Q: What does MACE-MPA-0 (machine-learned potential) give for Nb$_{15}$Mn (Cmmm)?
A: The shear modulus (Hill average) is 22.64 GPa, the Young's modulus (Hill average) is 64.95 GPa, the Poisson's ratio (Hill average) is 0.435, the longitudinal speed of sound in a polycrystal is 4.816 km/s, the transverse speed of sound in a polycrystal is 1.638 km/s and the elastic Debye temperature is 212.4 K.

Q: What does Stillinger-Weber (force field) give for CdHgSSe (P3m1)?
A: The shear modulus (Hill average) is 27.85 GPa, the Young's modulus (Hill average) is 72.25 GPa, the elastic constant C11 is 99.76 GPa, the elastic constant C12 is 42.67 GPa, the elastic constant C13 is 36.98 GPa and the elastic constant C33 is 101.1 GPa.

Task: estimate the PET-OMat-S (machine-learned potential) result for SrMnNiGe2 (F222) (F222 order).
Answer: shear modulus (Hill average) 35.17 GPa, Young's modulus (Hill average) 83.10 GPa, highest zone-centre vibration of the computed cell 251.5 cm⁻¹, energy relative to the I-4m2 order 18.00 meV/atom, Poisson's ratio (Hill average) 0.181 and longitudinal speed of sound in a polycrystal 3.826 km/s

Q: What does r2SCAN meta-GGA give for Nb (Im-3m) (remark: doubtful)?
A: The shear modulus (Hill average) is 27.51 GPa, the Poisson's ratio (Hill average) is 0.426, the longitudinal speed of sound in a polycrystal is 4.990 km/s, the transverse speed of sound in a polycrystal is 1.791 km/s and the elastic Debye temperature is 231.2 K.
In experiments on it, the shear modulus is 36.7 GPa (bcc), the Poisson's ratio is 0.397 (bcc), the longitudinal speed of sound is 5068 m/s (293 K), the transverse speed of sound is 2.1 km/s (polycrystal, 293 K) and the Debye temperature is 276 K (calorimetric, limit T to 0 K).

Task: estimate the Stillinger-Weber (force field) result for HgZn$_{4}$Se$_{4}$Te (R3m).
Answer: shear modulus (Hill average) 25.35 GPa, Young's modulus (Hill average) 67.55 GPa, elastic constant C11 112.6 GPa, elastic constant C12 53.52 GPa, elastic constant C13 45.82 GPa and elastic constant C33 93.68 GPa

Q: What does DFT (PBEsol) give for LuIn$_{2}$BiTe$_{4}$ (P2/m) (remark: doubtful: differences from other cells or methods may come from unequal k-meshes, smearings or other settings)?
A: The shear modulus (Hill average) is 20.29 GPa and the Young's modulus (Hill average) is 51.17 GPa.

Task: estimate the WC result for SiGe (P-6m2).
Answer: shear modulus (Hill average) 53.07 GPa, Young's modulus (Hill average) 130.1 GPa, elastic constant C11 160.2 GPa, elastic constant C12 46.18 GPa and elastic constant C13 28.29 GPa

Task: estimate the rVV10 result for C7H7IN2O (P-1).
Answer: shear modulus (Hill average) 4.78 GPa, Young's modulus (Hill average) 12.79 GPa and Poisson's ratio (Hill average) 0.338